- the aqueous cleavage of the Si-N bond of SiH3-NHSiH3 (a cluster model of hydrogen-rich nitride or polysilazane) by HF2⁻, 3 further explicit waters, etchant at 1 mol/L, associative path: ωB97M-V/SMD//B3LYP-D4 (remark: this method missed its lab check; ωB97M-V's Si-N barriers are far below those from measured etch rates) gas-phase electronic part of the Gibbs energy barrier at 25 °C -33.0 kJ/mol, continuum solvation part of the Gibbs energy barrier at 25 °C 29.2 kJ/mol, zero-point part of the Gibbs energy barrier at 25 °C 3.0 kJ/mol, thermal enthalpy part of the Gibbs energy barrier at 25 °C 3.0 kJ/mol, entropic (-TΔS) part of the Gibbs energy barrier at 25 °C 42.5 kJ/mol
- amorphous In-Ga-Zn oxide (In:Ga:Zn = 10:1:1), Zn atom (bonded to 4 O and 1 H; to 5 O without the defect; 1.87 Å from the defect) at an O vacancy holding one H (charge -1; as H on metal; the missing O was bonded to 3 In and 1 Zn; nearest metals In at 1.7 Å, In at 2.0 Å, In at 2.3 Å, In at 3.5 Å and In at 3.9 Å): HSE06 on r²SCAN geometries (remark: such values missed their lab check; a learned potential made the glass; it may ionize in a larger cell; metals trap two of the electrons, and in HSE06 such forms are almost never as stable as charge +1) quadrupole coupling C_Q of ⁶⁷Zn 12.5 MHz
- Sb-doped InGaZnO4 (R3m, 11.1% of In sites substituted, 1.4×10²¹ cm⁻³), crystal with Ga and Zn in separate layers, periodic array of neutral dopants, at the undoped r2SCAN lattice, no spin-orbit coupling: HSE06 on r²SCAN geometries (remark: not checked against measurements) band velocity relative to the undoped band's (corrected for the array's band folding, conduction band, at the level that one electron per dopant would reach) 0.94, spectral weight kept by the unfolded band (conduction band, at the level that one electron per dopant would reach) 80 %, share of the band on Sb (conduction band, at the level that one electron per dopant would reach) 3.9 %, share of the band on the replaced atom before doping (conduction band, at the level that one electron per dopant would reach) 2.9 %
- bixbyite indium oxide, Cu incorporated on the In sublattice (CuIn), charge 0, spin 1, on the In site with 6 O at a mean 2.18 Å, about S6 symmetry, nucleus: In with 6 O at 2.13 to 2.24 Å, 3.81 Å from the atom with the most spin, mean of 6 alike: HSE net spin on the atom (in its Voronoi cell) 0.001 electrons, net s spin on the atom (in its PAW sphere) -0.001 electrons, net p spin on the atom (in its PAW sphere) 0.001 electrons, net d spin on the atom (in its PAW sphere) 0.002 electrons
- polar orthorhombic ZrO2 (space group Pca2_1) with 12.5% of the cations replaced by Y and 12.5% by Ta, stress-free, one quasi-random Zr24Y4Ta4O64 cell, uniform polarization reversal with oxygen crossing the cation planes, through Pbcm: r²SCAN+rVV10 mean travel of the anions relative to the cations 0.710 Å, effective charge of an anion over its travel -2.02 e
- thermal ALD of MoSi2 on Si-terminated hexagonal MoSi2(10-11) from MoF5, then SiH3Cl, doses: 10 Pa for 2 s then 100 Pa for 10 s, with 5 s purges: a mean-field microkinetic model on rev-vdW-DF2 (worse than guessing on published processes) (remark: this model missed its lab check; some by-products' volatility is assumed; saturation is unsure, as dense layers rebuild the surface; no growth of MoSi2; that may be false, as this functional puts deposition too far uphill; not yet steady) net Mo growth per cycle (200 °C) 0.011 atoms/nm², net Si growth per cycle (200 °C) 0.00 atoms/nm²
- H-occupied O vacancy in amorphous Ga-Zn oxide with Ga:Zn = 1:1, mean over 4 sites with 1 Ga + 2 Zn around the site, Fermi level at the conduction band minimum, against ½O2 and ½H2: HSE (remark: a learned potential made the glass; not checked against measurements; some of its traps are shallow in r2SCAN, and may ionise in a larger cell) formation energy (charge -1) 3.94 eV
- surface reaction CH(ads) + O(ads) → OH(ads) + C(ads) on Co(0001): rev-vdW-DF2 C-H distance in the transition state (breaking bond) 1.41 Å, H-O distance in the transition state (forming bond) 1.30 Å, magnitude of the transition state's imaginary frequency (rigid slab) 1646 cm-1, net Bader charge on the adsorbate in the transition state -1.29 e, zero-point correction to the forward barrier -0.13 eV
- rubidium–molybdenum neutral-atom pair in isolation, lowest electronic state found, relative to the separate atoms: scalar-relativistic ωB97M-V (remark: not checked against measurements) interaction energy (2.4 Å apart) 0.732 eV, interaction energy (2.6 Å apart) 0.015 eV, interaction energy (2.8 Å apart) -0.435 eV, interaction energy (3 Å apart) -0.701 eV
- zinc-blende InP (F-43m), vacancy of In, charge -1, spin 1, about C2v symmetry, nucleus: P with 4 In at 2.56 to 2.57 Å, 4.09 Å from the atom with the most spin, mean of 4 alike: PBEsol on HSE06 geometries (remark: a lower, rearranged state exists; the ground state is unsure) net spin on the atom (in its Voronoi cell) 0.046 electrons
- hydroxylated anatase TiO2(001) slab with 4.7 terminally bound OH per nm² of surface, surface Ti atom (bonded to 6 O; 1.5 Å below the adsorbate-free surface's top heavy atom) beside reacted MoF6 (split into F5MoO (with O from the slab, on Ti) and F (on Ti)), coverage 0.78 per nm²: r²SCAN on r²SCAN+rVV10 geometries (remark: the real surface's full reconstruction is left out; other products may be lower) Bader charge of Ti (ground state) 2.34 e, Bader charge of Ti (with the core hole, counting its charge) 2.14 e
- ruthenium–tellurium neutral-atom pair in isolation, lowest electronic state found, head-on collision, by centre-of-mass energy: scalar-relativistic LDA (remark: not checked against measurements) distance of closest approach (at 1000 eV) 0.710 Å, distance of closest approach (at 3000 eV) 0.512 Å
- the aqueous half-reaction [Fe(C2H7O7P2)(OH)(H2O)4]⁺ + e⁻ ⇌ [Fe(C2H6O7P2)(H2O)4] + H2O, ligand, in any protonation state: 1-hydroxyethane-1,1-diphosphonate: PBE0-D3(BJ)/SMD//B3LYP-D4 with no outer waters and a literature proton hydration energy (remark: the same calculation in ωB97M-V/SMD missed its lab check; the method's mean absolute error on like measurements is 0.38 V) standard reduction potential vs SHE 1.04 V
- zirconium trialuminide (I4/mmm, no. 139), stoichiometric crystal, D023 structure: r²SCAN + transition-state theory with r²SCAN vibrations (remark: this method missed its lab check on diffusion in compounds; may not be converged with the cell's size; a lower path may exist) Arrhenius activation energy at 300 °C of the net-transport (not tracer) diffusivity of Zr (along c) 5.51 eV, log10 of the net-transport (not tracer) diffusivity of Zr in cm²/s at 100 °C (along c) -73.9, log10 of the net-transport (not tracer) diffusivity of Zr in cm²/s at 300 °C (along c) -47.9, log10 of the net-transport (not tracer) diffusivity of Zr in cm²/s at 400 °C (along c) -40.7, prefactor of the net-transport (not tracer) diffusivity of Zr (along c) 3 cm²/s, activation volume of the net-transport (not tracer) diffusivity of Zr (along c) 1.75 atomic volumes
- Al6Re (Cmcm), (011) top surface, current in that plane and perpendicular to [100], single crystal with fully diffuse surfaces: r²SCAN + a Boltzmann size-effect model (remark: not checked against measurements; its bulk resistivity comes from a calculation that missed its lab check) thin-film resistivity at 295 K (5 nm thick) 62.7 μΩ cm, thin-film resistivity at 295 K (10 nm thick) 51.8 μΩ cm, thin-film resistivity at 295 K (20 nm thick) 46.2 μΩ cm
- monoclinic ZrO2 (P21/c), Cl on O's site next to N on O's site, in its lowest form at each charge: HSE (remark: the supercell may bias an open shell's anisotropy; unreliable, as a carrier is only weakly bound; its two charges lie on unlike sites or axes; not checked against measurements) transition level above the valence band top at a hydrostatic volume change of -1.5% (0/-1) 5.002 eV, transition level above the valence band top at a hydrostatic volume change of +1.5% (0/-1) 4.968 eV, transition level above the valence band top at -2% biaxial strain in the (001) plane (0/-1) 5.100 eV, transition level above the valence band top at +2% biaxial strain in the (001) plane (0/-1) 4.924 eV, transition level above the valence band top at -1% strain under uniaxial stress along [100] (0/-1) 5.016 eV, transition level above the valence band top at +1% strain under uniaxial stress along [100] (0/-1) 4.940 eV